Calculated properties

Calculations on La<sub>4</sub>Au<sub>3</sub>Ge in Pmm2 with DFT (r2SCAN) yield a formation energy of -0.9 eV/atom.

With DFT (r2SCAN), we obtain for half-Heusler TiNiSn in F-43m a formation energy of -0.6 eV/atom.